formula	case	functional	remark	result
a-SiO₂ with 4.1 F atoms/nm²	etch step (*O)SiF3 + H2O(g) → *OH + SiF3(OH)(g) (H2O breaking the last Si-O back bond; once the site has reacted with 2 HF), Si center with bond distances of 1.56, 1.57 and 1.57 Å to F and 1.60 Å to O before reaction, 1.60 Å bond cleaved, 1.45 nm² simulation cell	HSE06-D3(BJ)//r2SCAN+rVV10 with a ωB97M-V cluster correction	r2SCAN+rVV10 missed its lab check on barriers; one patch of a glass that a learned potential made; one site of one small amorphous model; the surface is metastable, as it has a lower form	E_a (from the adsorbed state) 1.28 eV; saddle-point energy relative to the separated-reactant asymptote 0.73 eV; energy barrier for the back reaction from the adsorbed product complex 1.00 eV
β-Si₃N₄(0001) terminated with 6.0 NH₂ and 6.0 NH groups per nm²	reaction N-H* + Al(OMe)3 → N-Al(OMe)2* + MeOH (first ligand exchange), slab area 1.50 nm² per cell	r2SCAN+rVV10	this method missed its lab check on barriers; a higher saddle may lie on the way; a lower path may exist	activation energy E_a measured from the adsorbed state 1.45 eV; saddle-point energy relative to the reactant asymptote -0.69 eV; back-reaction barrier from the surface-bound products 0.71 eV
otherwise clean Ge(001)-2×1	reaction PHC(CH3)3* → PC(CH3)3* + H* (decomposition of an adsorbed fragment; the group's H moves to a surface Ge atom that is three or more bonds from its site, and its P atom bonds to a surface Ge atom that is two bonds from its site) at the two atoms of one dimer (Ge-PHC(CH3)3 and Ge-H), 2.56 nm² cell	r2SCAN+rVV10	this method missed its lab check on barriers	ΔE‡ 1.29 eV; reverse reaction barrier 1.08 eV